DFT results

r2SCAN run on BaBiO2I (space group Cmcm, #63), (110) surface plane, outermost layer Ba, subsurface I, from the bulk band edges finished: electron affinity = 1.1 eV